DFT results

Calculations on InGa2N3 in Cmc21 (-1.5% uniaxial strain along [100]) with PBEsol yield a longest distance from Ga to its first shell of neighbours of 1.973 Å. Calculations on BaSrGa4Te8 in C2 (-0.75% uniaxial strain along [001]) with PBEsol yield a longest distance from Ga to its first shell of neighbours of 2.650 Å and a mean transverse strain of 0.201 %. With PBEsol, we obtain for GaAl7N8 in Pmm2 a longest distance from Ga to its first shell of neighbours of 1.947 Å. Calculations on Co2Cu2AlGaAs2 in Pm (+1.2% biaxial strain in the (100) plane) with PBE yield a longest distance from Ga to its first shell of neighbours of 2.891 Å and a strain normal to the (100) plane of -1.423 %. Calculations on B2GaN2Sb in Cm (P = 4 GPa) with rVV10 yield a longest distance from Ga to its first shell of neighbours of 1.994 Å and a change in volume of -14.85 %. Calculations on Al2As3BiGa2 in Pm (biaxially strained by +1.5% in the (001) plane) with PBE yield a longest distance from Ga to its first shell of neighbours of 2.710 Å and a strain normal to the (001) plane of -0.706 %. With PBEsol, we obtain for Cu3GaNi3Ta in Pmmm (-1.6% [100] uniaxial strain) a longest distance from Ga to its first shell of neighbours of 2.641 Å. Calculations on Ga2O3 in Pbcn (biaxially strained by -1.2% in the (001) plane) with PBEsol yield a longest distance from Ga to its first shell of neighbours of 2.105 Å and a strain normal to the (001) plane of 0.946 %. With PBEsol, we obtain for Mg4CuGaO6 in P2/m (at 2 GPa) a longest distance from Ga to its first shell of neighbours of 1.898 Å and a change in volume of -1.406 %. Calculations on In2GaN3 in Pm (+1.2% uniaxial strain along [010]) with PBEsol yield a longest distance from Ga to its first shell of neighbours of 2.019 Å and a mean transverse strain of -0.361 %. With r²SCAN, we obtain for AlGa5P6 in C222 (biaxially strained by -1.2% in the (001) plane) a longest distance from Ga to its first shell of neighbours of 2.353 Å and a strain normal to the (001) plane of 1.040 %. Calculations on As2CdGa2 in Cmmm (P = 2 GPa) with r2SCAN+D3(BJ) yield a longest distance from Ga to its first shell of neighbours of 2.802 Å and a change in volume of -2.829 %.